| crystal | symmetry | case | functional | remark | result | experiment |
|---|---|---|---|---|---|---|
| Sr2LaHfO6 | C2/m | - | r²SCAN | - | ΔHf -3.20 eV atom⁻¹ | - |
| Na₂AgBr₃ (sodium silver bromide) | Immm, no. 71 | - | r²SCAN | - | theoretical density 4.267 g/cm^3; average nearest-neighbour interatomic distance 2.924 Å; cell parameter a 4.181 Å; cell length b 5.887 Å; lattice parameter c 12.45 Å; avg. NN distance at the Br site (6 neighbors) 2.945 Å | - |
| MnP-type NiSi | Pnma, no. 62 | under uniaxial strain of +2% in the [100] direction, other dimensions fixed | HSE12 | - | calculated band gap Eg 0.00 eV | unstrained NiSi (Pnma): band gap = 0 eV (metallic, no gap) |
| Zr2Zn3Si | Pmm2 | - | GGA-PBEsol | without LO-TO splitting | highest Γ-point phonon frequency 352 cm-1 | - |
| intermetallic RuNiPt₂ | Fm3̄m, no. 225 | - | GGA-PBEsol | - | theoretical density 16.47 g/cm^3; average nearest-neighbour interatomic distance 2.621 Å; cell parameter a 6.054 Å; avg. NN distance at the Pt site (8 neighbors) 2.621 Å | - |
| TiPtSi (titanium platinum silicide) | P6₃mc, no. 186 | using the TiCoSi cell parameters | GGA-PBEsol | - | electronic DOS in a window of about ±0.2 eV centered on the Fermi energy 0.359 states/eV per atom; orientationally averaged unscreened plasma frequency 3.136 eV; in-plane Drude plasma frequency 3.300 eV; c-axis unscreened plasma energy 2.781 eV; orientation-averaged ρλ product 20.74 10⁻¹⁶ Ω m²; resistivity–mean free path product in the basal plane 22.62 10⁻¹⁶ Ω m² | - |
| wurtzite AlN | P6₃mc, no. 186 | -2.4% equibiaxial strain in (112̄0) | DFT-LDA | - | energy relative to the unstrained structure 14.90 meV/atom; mean in-plane stress (negative in compression) -9.702 GPa | - |
| HfTi2N2 | Immm | - | HSE | - | volume per atom 12.2 Å3/atom | - |
| intermetallic ZrRhCo₄ | F4̄3m, no. 216 | - | PBEsol+DMFT | - | maximum dynamically screened moment of a d shell in the paramagnetic state 0.702 μB; largest instantaneous d-shell moment m_inst 1.577 μB; effective mass enhancement 1.993 | - |
| intermetallic Zr₄AuCu | Cmmm, no. 65 | - | HSE | - | ΔHf -0.29 eV atom⁻¹ | - |
| intermetallic TiAl₇ | Fm3̄m, no. 225 | - | EAM (force field) | - | wavenumber of the lowest-lying optical phonon at the Brillouin zone centre (negative if imaginary) 90.77 cm-1 | - |
| Ge3Si | Pmma | +3% biaxial strain in the (010) plane | r²SCAN | without LO-TO splitting | highest Γ-point phonon frequency 386 cm-1 | - |